At the MACE-MPA-0 (machine-learned potential) level, MgSnTe2 in R-3m shows a ΔEf of -0.56 eV per atom.